Calculated properties

Gd2 O2 Te1 (001) (I4/mmm) was studied in r²SCAN, where its surface energy equals 0.72 J m⁻².
Ge1 Li2 Te3 (Cmc2$_1$) was studied in r²SCAN, where its mass per unit volume equals 4.22 g/cm^3, its E$_{hull}$ (compound itself excluded from the hull) equals 24 meV/atom and its atomisation energy per atom equals 2.91 eV atom⁻¹.
C5 Co1 Mg4 Ni2 (001) (P-1) was studied in r2SCAN+rVV10, where its IP equals 3.46 eV.
Cu4 Y1 Zn8 (001) (I4/mmm) was studied in r²SCAN, where its vacuum work function equals 3.88 eV.
Mn2 O5 V1 (C2/c) was studied in r2SCAN+U, where its net spin moment equals 0.00 Bohr magnetons per atom.
PbTi3O7 (P21/m) was studied in HSE, where its max(⟨m$_e$*⟩, ⟨m$_h$*⟩)/min(⟨m$_e$*⟩, ⟨m$_h$*⟩) from HSE06 equals 1.76.
Within r2SCAN+rVV10, SrYScTe4 (P2/m) is found to have a shear modulus μ of 23 GPa and a tensile modulus of 58 GPa.
YMg4Pd (Pmma) was studied in r²SCAN, where its net spin moment equals 0.00 Bohr magnetons per atom.
The (010) surface of YZrGa3 (Cmcm) was studied in r²SCAN, where its vacuum work function equals 4.74 eV.
CeHf7O16 (P-1) was studied in r²SCAN, where its mass per unit volume equals 9.55 g/cm^3, its E$_{hull}$ (compound itself excluded from the hull) equals 33 meV/atom and its atomisation energy per atom equals 7.67 eV atom⁻¹.
Ta2VSe6 (P-31m) was studied in r2SCAN+rVV10, where its max. atomic moment equals 1.92 Bohr magnetons, its magnetic polarization J equals 0.00 T, its magnitude of the spin polarisation of the Fermi-level density of states equals 0.00 % and its E(lowest non-FM order) − E(FM) equals -52 meV per magnetic atom.
The (100) surface of Cs2HfO3 (Cmcm) was studied in r²SCAN, where its surface energy equals 0.34 J m⁻².
Fe1 Mn7 (Fm-3m) was studied in r2SCAN+DMFT at 600 K with a fixed double counting, paramagnetic, from the conductivity under 0.5 eV, where its ħω_p (DMFT, σ(ω) integrated from 0 to 0.5 eV) equals 4.51 eV.
Within phonons alone in PBEsol, at 300 K, La3ZnN (Pnma) is found to have an electron λ$_{mfp}$(300 K) of 2.5 nm.
Within r²SCAN, Ag2 O3 (Fdd2) is found to have a κ$_L$ along a at 300 K (BTE, r2SCAN) of 33.54 W/mK, a b-axis lattice thermal conductivity at 300 K from the Boltzmann transport equation with r2SCAN of 24.24 W/mK, a κ$_{ph}$ ∥ c (300 K, BTE, r2SCAN) of 12.99 W/mK, a MFP below which phonons contribute 50% of κ$_{lat}$ at 300 K (r²SCAN, BTE) of 84.4 nm, a Tr(κ$_L$)/3 of the isotopically pure material at 300 K (BTE, r2SCAN functional) of 24.00 W/mK and a four-phonon contribution to the total scattering rate of heat-carrying phonons at 300 K (BTE, r2SCAN) of 5.5 %.
Cs2BiHgBr6 (Fm-3m) was studied in r2SCAN+rVV10, where its shear modulus μ equals 7 GPa and its tensile modulus equals 20 GPa.
Within r²SCAN, Ca1 Pt1 Sr1 (P2$_1$/c) is found to have an E$_{form}$ of -0.73 eV atom⁻¹.
alpha-NaSbS$_2$ was studied in HSE06 with spin-orbit coupling, where its difference between the direct and fundamental band gaps (HSE06+SOC) equals 0.00 eV and its decrease in the HSE06 bandgap on including SOC equals 0.04 eV.
Within r²SCAN, the (112) surface of FeGa (P4/mmm) is found to have a surface energy of 1.40 J m⁻².
Within r2SCAN+rVV10, Ge1 K2 P2 (Ibam) is found to have a κ$_L$ along the highest-κ direction at 300 K (r2SCAN, BTE) of 3.28 W/mK.
Within HSE06, on the structure from r2SCAN, of the electrons alone, at long wavelengths, Nb3 O6 Ti1 (R-3) is found to have a birefringence Δn calculated with HSE06 of 0.113 and a refractive index n (HSE06) of 2.759.
Within a fit to the RPA's screening (on r2SCAN's bands), AlSiCN (Pmn21) is found to have an inverse range of the dielectric screening of 1.41 Å⁻¹.
Within r²SCAN, Ag1 O1 (P2$_1$/c) is found to have a κ$_L$ along a at 300 K (BTE, r2SCAN) of 6.72 W/mK, a b-axis lattice thermal conductivity at 300 K from the Boltzmann transport equation with r2SCAN of 5.30 W/mK, a κ$_{ph}$ ∥ c (300 K, BTE, r2SCAN) of 8.22 W/mK, a MFP below which phonons contribute 50% of κ$_{lat}$ at 300 K (r²SCAN, BTE) of 11.8 nm, a Tr(κ$_L$)/3 of the isotopically pure material at 300 K (BTE, r2SCAN functional) of 6.69 W/mK and a four-phonon contribution to the total scattering rate of heat-carrying phonons at 300 K (BTE, r2SCAN) of 13.9 %.
tetragonal BaNi$_2$As$_2$ (I4/mmm) was studied in r2SCAN+rVV10, where its net spin moment equals 0.00 Bohr magnetons per atom.
Ag1 Cd1 Cu1 Se4 Sn1 (I-4) (temperature: 300) was studied in HSE, where its c-axis lattice thermal conductivity at 300 K from the Boltzmann transport equation with HSE06 equals 1.83 W/mK.
Ag2 Cd1 S2 Se2 Si1 (C2) was studied in DD-r2SCANH with spin-orbit coupling, where its DD-r²SCANH direct–fundamental gap difference E$_g$,dir − E$_g$ equals 0.12 eV.
Within HSEsol, chalcopyrite CuBSe$_2$ (I-42d) is found to have a net spin moment of 0.00 Bohr magnetons per atom.
Se3 Te1 Zn4 (I-42m) was studied in TASK, where its calculated E$_g$,dir^TASK − E$_g$,fund^TASK equals 0.00 eV.
Ag4 Ge2 Hg1 S7 (Cc) was studied in r2SCAN+rVV10, where its E$_{form}$ equals -0.28 eV atom⁻¹.
NaCl·H$_2$O (Pmma) was studied in the Bethe-Salpeter equation for an X-ray absorption spectrum (on r2SCAN's bands), where its BSE absorption cross-section at the first Cl K-edge peak equals 0.22 Mb.
Within r²SCAN, Ag6 Cu6 La1 (Immm) is found to have a mean imaginary relative permittivity ε″ due to interband transitions in the 800–2500 nm range of 57.7, an average C$_{abs}$/V of a small sphere in water (λ = 700–1350 nm) of 2.7 μm² per μm³ and an average C$_{abs}$/V of a small sphere in water (λ = 400–700 nm) of 25.1 μm² per μm³.
Co7 Pt1 (111) (Fm-3m) was studied in r²SCAN, where its surface energy equals 2.12 J m⁻².